r2SCAN meta-GGA run on HfTiZr2O8 (space group Immm) finished: reciprocal of the direction-averaged inverse hole effective mass = 1.981 m0
rev-vdW-DF2 run on MgZn2O3 (space group P3m1), at a pressure of 12 GPa (remark: doubtful) finished: reciprocal of the direction-averaged inverse hole effective mass = 0.662 m0
DFT (PBE) run on GaAlAs2 (space group P3m1), +3.6% biaxial strain in the (0001) plane finished: reciprocal of the direction-averaged inverse hole effective mass = 0.077 m0, strain-induced change in total energy = 26.46 meV per atom, average in-plane stress (tensile positive) = 4.732 GPa
PBE+D3 run on Mg8S7Se (space group P3m1) finished: reciprocal of the direction-averaged inverse hole effective mass = 0.720 m0
DFT (PBE) run on Sb2S3, 2D slab, strained +2.4% along both in-plane axes (remark: doubtful) finished: reciprocal of the direction-averaged inverse hole effective mass = 0.514 m0
DFT-LDA run on CdZnGa4O8 (space group F-43m) (remark: doubtful) finished: reciprocal of the direction-averaged inverse hole effective mass = 2.054 m0
PBE+D3(BJ) run on In2SeS (space group P-6m2) finished: reciprocal of the direction-averaged inverse hole effective mass = 0.174 m0, GH = 14.93 GPa, isotropic Young's modulus in the Voigt–Reuss–Hill (VRH) scheme = 38.08 GPa, C11 = 67.42 GPa, C12 = 22.47 GPa
DFT (PBE) run on Hf3S4Se2, 2D slab, εyy = +1%, other strain components zero, y in-plane and ⊥ shortest lattice vector finished: reciprocal of the direction-averaged inverse hole effective mass = 0.220 m0, strain-induced change in total energy = 0.844 meV per atom, uniaxial stress (tension positive) = 0.748 N/m